transition-state theory on optB88-vdW//r²SCAN+rVV10 (no better than guessing on published processes) run on bare Ru(0001) surface relative to amorphous SiO₂ with 4.1 OH nm⁻², initial uptake of (1-ethyl-1,4-cyclohexadiene)(ethylbenzene)ruthenium after the inhibitor aniline (100 Pa; a full layer wherever it stays), precursor at 10 Pa (remark: r2SCAN+rVV10 missed its lab check on sticking probabilities; first steps on ideal surfaces, not a film's selectivity; one patch of a glass that a learned potential made; the limits are for a further step that takes 1 s or no time; the reference surface relaxed to a lower form; the slab has a lower form; this approach missed its lab check on selectivity; uptake on Ru(0001) is rough; uptake on SiO2 is rough) finished: lower bound on the uptake rate on Ru(0001) relative to that on SiO₂ at 250 °C, as log10 = -6.9, lower bound on the uptake rate on Ru(0001) relative to that on SiO₂ at 350 °C, as log10 = -6.4, upper limit of the log10 uptake-rate ratio Ru(0001)/SiO₂ at 250 °C = -2.4, upper limit of the log10 uptake-rate ratio Ru(0001)/SiO₂ at 350 °C = -0.6